First-principles data

| Compound | Symmetry | Case | Theory | Remark | Density of states within about 0.4 eV of the Fermi energy [states/eV per atom] |
|---|---|---|---|---|---|
| NbSi2C3 | P3m1 | - | PBEsol | - | 0.304 |
| ordered Hf0.5Zr0.5N | I41/amd, tetragonal | neutral N vacancy, 32-atom supercell | PBE | - | 0.310 |
| IrCu5Al6 | Pmmm, orthorhombic | neutral Cu vacancy (next to 8 Al, 5 Cu and 1 Ir), 24-atom supercell | PBEsol | - | 0.251 |
| NbMo3S8 | Pmm2, orthorhombic | Sb incorporated on the S sublattice (site 1 of 4), 1 out of 16 | GFN1-xTB (tight binding) | - | 0.380 |
| W2MoSi6 | C2/m, monoclinic | neutral Si vacancy (next to 3 Mo, 5 Si and 2 W), 27-atom supercell | PBE | - | 0.345 |
| fluorite-type CoSi2 | Fm-3m | neutral Si-on-Co antisite, 24-atom cell | PBEsol | - | 0.251 |
| titanium | P6/mmm, hexagonal | neutral vacancy (14-fold site), 36-atom supercell | PBEsol | - | 1.222 |
| ZrCo6Si6 | P6/mmm | - | LDA | doubtful: the average over energy may be far from the value at the Fermi level itself, and can even change the other way | 0.598 |